Calculated properties

1. gas-phase reaction H2O + Si(NH2)(OSiH3)3 → NH3 + Si(OH)(OSiH3)3, second reactant: a molecular model of an amino group on oxide; surface modeled: silicon oxynitride: CCSD(T)//ωB97X-D3(BJ) (remark: not checked against measurements) activation enthalpy at 298 K (from separated reactants, singlet path) 90.9 kJ/mol
2. Pt(CH3)2(CO) + HCl → PtH(CH3)2Cl(CO) (gas phase, oxidative addition): ωB97M-V//ωB97X-D3(BJ) (remark: this method missed its lab check on activation energies) activation enthalpy at 298 K (from separated reactants, singlet path) -2.2 kJ/mol
3. gas-phase reaction TaO(OiPr)3 → TaO(OH)(OiPr)2 + propene: PBE0-D3(BJ) (remark: not checked against measurements) activation enthalpy at 298 K (one step) 234.2 kJ/mol, activation entropy at 298 K and 1 bar (one step) 26 J/(mol K)
4. gas-phase reaction Al(CH3CH(CH2)CH3)2(iPr-amd) → AlH(CH3CH(CH2)CH3)(iPr-amd) + CH3C(CH2)CH3, iPr-amd: N,N'-diisopropylacetamidinate: r2SCAN+rVV10//PBE0-D3(BJ) (remark: the same calculation in ωB97M-V missed its lab check on main-group barriers) activation enthalpy at 298 K (one step) 170.0 kJ/mol
5. gas-phase proton-transfer reaction HfF4 + HCl → HfClF3 + HF: ωB97M-V//ωB97X-D3(BJ) (remark: this method missed its lab check on activation energies; the saddle lies below the separated products) activation enthalpy at 298 K (from separated reactants, singlet path) 9.2 kJ/mol
6. addition channel of the gas-phase WOF4 + SiH2Cl2 reaction leading to W(SiH2ClO)ClF4: r2SCAN-D4//ωB97X-D3(BJ) (remark: not checked against measurements) activation enthalpy at 298 K (from separated reactants, singlet path) 64.3 kJ/mol
7. gas-phase reaction GaEt3 + HF → GaEt2F + C2H6: r2SCAN-D4//PBE0-D3(BJ) (remark: not checked against measurements; the barrier from the reactants' complex may be much higher) activation enthalpy at 298 K (one step, from separated reactants) -9.0 kJ/mol
8. gas-phase reaction SiH3(NHEt) → SiH3(NH2) + C2H4: PBE0-D3(BJ) (remark: not checked against measurements) activation enthalpy at 298 K (one step) 288.2 kJ/mol, activation entropy at 298 K and 1 bar (one step) -4 J/(mol K)
9. gas-phase reaction Nb(OEt)5 + HF → NbF(OEt)4 + EtOH: ωB97M(2)//PBE0-D3(BJ) (remark: not checked against measurements; the reactants first form a complex; a lower saddle may have been missed; the barrier from the reactants' complex may be much higher) activation enthalpy at 298 K (one step, from separated reactants) -32.2 kJ/mol
10. gas-phase reaction Si(OMe)4 + HF → SiF(OMe)3 + MeOH: ωB97M(2)//PBE0-D3(BJ) (remark: not checked against measurements; the barrier from the reactants' complex may be much higher) activation enthalpy at 298 K (one step, from separated reactants) 55.7 kJ/mol
11. gas-phase reaction SiPh(OMe)3 + NH3 → SiPh(NH2)(OMe)2 + MeOH: r2SCAN-D4//PBE0-D3(BJ) (remark: not checked against measurements; the barrier from the reactants' complex may be much higher) activation enthalpy at 298 K (one step, from separated reactants) 108.7 kJ/mol
12. gas-phase reaction Fe(iPr-amd)2 + NH3 → Fe(NH2)(iPr-amd) + HiPr-amd, iPr-amd: N,N'-diisopropylacetamidinato: PBE0-D3(BJ) (remark: not checked against measurements; the saddle lies below the separated products; the reactants first form a complex; the barrier from the reactants' complex may be much higher) activation enthalpy at 298 K (one step, from separated reactants) -24.6 kJ/mol, activation entropy at 298 K and 1 bar (one step, from separated reactants) -166 J/(mol K)
13. the gas-phase ligand exchange SiCl(CH3)3 + AlH3 → SiHCl(CH3)2 + AlH2(CH3): PBE0-D3(BJ)//ωB97X-D3(BJ) (remark: not checked against measurements) activation enthalpy at 298 K (from separated reactants, singlet path) 78.9 kJ/mol
14. gas-phase reaction NbBr5 + NH3 → NbBr4(NH2) + HBr: ωB97M-V//PBE0-D3(BJ) (remark: not checked against measurements; the barrier from the reactants' complex may be much higher) activation enthalpy at 298 K (one step, from separated reactants) 35.2 kJ/mol, Gibbs energy of activation at 298 K and 1 bar (one step, from separated reactants) 79 kJ/mol, Gibbs energy of activation at 500 K and 1 bar (one step, from separated reactants) 110 kJ/mol, Gibbs energy of activation at 700 K and 1 bar (one step, from separated reactants) 141 kJ/mol
15. gas-phase reaction Si(CH3)3(OC(CF3)(CHC(CF3)(O))) → Hhfac + Si(CH2)(CH3)2, Hhfac: hexafluoroacetylacetone (enol): ωB97M-V (remark: this method missed its lab check on main-group barriers; the saddle lies below the separated products) activation enthalpy at 298 K (one step) 296.7 kJ/mol, activation entropy at 298 K and 1 bar (one step) 8 J/(mol K)
16. gas-phase ligand exchange Mo(CH2CHCH2)Cp(CO)2 + SiH2Cl2 → MoCpCl(CO)2 + SiH2ClCH2CHCH2: r2SCAN-D4//ωB97X-D3(BJ) (remark: not checked against measurements; part of the path wasn't followed, so the barrier may be higher) activation enthalpy at 298 K (from separated reactants, singlet path) 143.0 kJ/mol
17. the gas-phase reaction Al(CH3CH(CH2)CH3)2(N(CH3)2) → AlH(CH3CH(CH2)CH3)(N(CH3)2) + CH3C(CH2)CH3: ωB97M(2)//PBE0-D3(BJ) (remark: the same calculation in ωB97M-V missed its lab check on main-group barriers) activation enthalpy at 298 K (one step) 139.7 kJ/mol
18. gas-phase reaction POCl3 + HF → POFCl2 + HCl: r2SCAN-D4//PBE0-D3(BJ) (remark: not checked against measurements; the barrier from the reactants' complex may be much higher) activation enthalpy at 298 K (one step, from separated reactants) 170.1 kJ/mol
19. gas-phase proton-transfer reaction SiH3N(CH3)2 + HCl → SiH2ClN(CH3)2 + H2: ωB97M-V//ωB97X-D3(BJ) (remark: this method missed its lab check on activation energies) activation enthalpy at 298 K (from separated reactants, singlet path) 111.3 kJ/mol
20. vapor-phase conversion of SiH3N(CH3)2 and AlCl3 into SiH2ClN(CH3)2 and AlHCl2 by exchange of ligands: CCSD(T)//ωB97X-D3(BJ) (remark: not checked against measurements; the saddle lies below the separated products) activation enthalpy at 298 K (from separated reactants, singlet path) 25.9 kJ/mol
21. insertion reaction SiCl4 + SiF2 → SiCl3SiClF2 in the gas phase: r2SCAN-D4//ωB97X-D3(BJ) (remark: the same calculation in ωB97M-V missed its lab check on activation energies) activation enthalpy at 298 K (from separated reactants, singlet path) 48.1 kJ/mol
22. gas-phase reaction AlH2(OEt) → AlH3 + MeCHO: r2SCAN-D4//PBE0-D3(BJ) (remark: not checked against measurements; the saddle lies below the separated products) activation enthalpy at 298 K (one step) 135.8 kJ/mol
23. gas-phase proton-transfer reaction SiHCl3 + (CH3)3CNH2 → SiCl3NHC(CH3)3 + H2: PBE0-D3(BJ)//ωB97X-D3(BJ) (remark: the same calculation in ωB97M-V missed its lab check on activation energies) activation enthalpy at 298 K (from separated reactants, singlet path) 124.1 kJ/mol
24. the gas-phase reaction MoOCl4 + HOSiH2OSiH2OH → Mo(OSiH2OSiH2OH)(OH)Cl4, second reactant: a molecular model of a pair of neighbouring silanols; surface modeled: silica: r2SCAN-D4//ωB97X-D3(BJ) (ωB97X-V for some structures) (remark: not checked against measurements; a proton relay through the neighboring OH wasn't searched, and can be far lower) activation enthalpy at 298 K (from separated reactants, singlet path) 64.2 kJ/mol
25. gas-phase reaction SiH3(OMe) → SiH2 + MeOH: ωB97M(2)//PBE0-D3(BJ) (remark: not checked against measurements) activation enthalpy at 298 K (one step) 320.6 kJ/mol
26. gas-phase reaction SiCl3(CH2CH2CH3) + SiH3OH → SiCl2(OSiH3)(CH2CH2CH3) + HCl, second reactant: a molecular model of a lone silanol, in its smallest model; surface modeled: silica: PBE0-D3(BJ)//ωB97X-D3(BJ) (remark: not checked against measurements; part of the path wasn't followed, so the barrier may be higher) activation enthalpy at 298 K (from separated reactants, singlet path) 55.1 kJ/mol
27. the gas-phase reaction RhCl(CO)2 + H2 → RhH(CO)2 + HCl: PBE0-D3(BJ) (remark: not checked against measurements; the saddle lies below the separated products; a lower saddle may have been missed; oxidative addition wasn't searched) activation enthalpy at 298 K (one step, from separated reactants) 28.6 kJ/mol, activation entropy at 298 K and 1 bar (one step, from separated reactants) -109 J/(mol K)
28. the gas-phase reaction In(NMe2)3 → InH(NMe2)2 + MeN=CH2: CCSD(T)//PBE0-D3(BJ) (remark: not checked against measurements) activation enthalpy at 298 K (one step) 160.6 kJ/mol
29. gas-phase reaction MoOCl4 + C6H5OH → MoO(OC6H5)Cl3 + HCl, second reactant: a molecular model of a phenolic hydroxyl; surface modeled: an oxidised carbon mask, or a resist: ωB97M-V//ωB97X-D3(BJ) (remark: not checked against measurements) activation enthalpy at 298 K (from separated reactants, singlet path) 11.8 kJ/mol
30. the gas-phase abstraction SiH2I2 + SiH3 → SiH2I + SiH3I: CCSD(T)//ωB97X-D3(BJ) (remark: the same calculation in ωB97M-V missed its lab check on activation energies; its basis overbinds saddles with such heavy atoms, so the barrier is probably too low) activation enthalpy at 298 K (from separated reactants, doublet path) 29.7 kJ/mol
31. gas-phase reaction Si(OCH3)3(CH2CH2CH3) + C6H5OH → Si(OCH3)2(OC6H5)(CH2CH2CH3) + CH3OH, second reactant: a molecular model of a phenolic hydroxyl; surface modeled: an oxidised carbon mask, or a resist: PBE0-D3(BJ)//ωB97X-D3(BJ) (remark: not checked against measurements) activation enthalpy at 298 K (from separated reactants, singlet path) 81.8 kJ/mol
32. gas-phase reaction CoHCl → Co + HCl: r2SCAN-D4//PBE0-D3(BJ) (remark: not checked against measurements; the saddle lies below the separated products) activation enthalpy at 298 K (one step) 193.4 kJ/mol